First-principles data

CaGe (space group Cmcm) by optB86b-vdW -> volume 24.3 Å³/atom
Ca3BN3 (space group P4/mmm) by AMSET without the carriers' screening of phonons (r2SCAN's bands fitted to HSE06's, with spin-orbit coupling) -> mobility of holes at 900 K by AMSET 3 cm²/(V s), peak power factor with holes at 900 K by AMSET 5.5 μW/(cm K²), Seebeck coefficient with 10¹⁹ holes per cm³ at 900 K by AMSET 482 μV/K, peak figure of merit with holes at 900 K for an assumed lattice 0.40, mobility of holes at 900 K by AMSET along the second-best axis 5 cm²/(V s), rate at which polar phonons scatter holes in the pure crystal at 900 K 593.7 per ps
AgZn2GaSe4 (space group I-42m) by AMSET without the carriers' screening of phonons (r2SCAN's bands fitted to HSE06's, with spin-orbit coupling) -> share of polar phonons in the pure crystal's scattering of electrons at 600 K 96 %, ratio of the best axis's peak power factor with electrons at 600 K by AMSET to the worst axis's at that doping 1.0, peak power factor with electrons at 600 K by AMSET along the best axis 4.8 μW/(cm K²), conductivity with 10¹⁹ electrons per cm³ at 600 K by AMSET 212 S/cm, mobility with 10¹⁹ electrons per cm³ at 600 K by AMSET 132 cm²/(V s)
Ba2SrThTe7 (space group Imm2) by r2SCAN+rVV10 -> density 6.01 g/cm³, energy above competing phases 52 meV/atom, cohesive energy 4.27 eV/atom
CsTlO2 (space group P6_3/mmc) by Boltzmann equation in r2SCAN -> share of the lattice thermal conductivity that is tunnelling between modes at 300 K by the Boltzmann equation in r2SCAN 9.00 %, ratio of the best direction's lattice thermal conductivity to the worst's at 300 K by the Boltzmann equation in r2SCAN 1.59, lattice thermal conductivity in its worst direction at 300 K by the Boltzmann equation in r2SCAN 2.20 W/(m K), mean width of the phonons, as a share of their frequency, at 300 K by the Boltzmann equation in r2SCAN 5.60 %, mean lattice thermal conductivity in r2SCAN at 300 K 3.06 W/(m K)
ThTa2O7 (space group C2/m) by DFT-HSE06 (remark: without LO-TO splitting) -> top optical phonon 832 cm-1
laurionite-type Ba(OH)I by DFT-HSE06 -> calculated least direct gap 5.17 eV
AlSiP3 (space group Pnma) by r2SCAN, quasi-harmonic to first order -> thermal expansion along c at 300 K by r2SCAN 8.9 10⁻⁶/K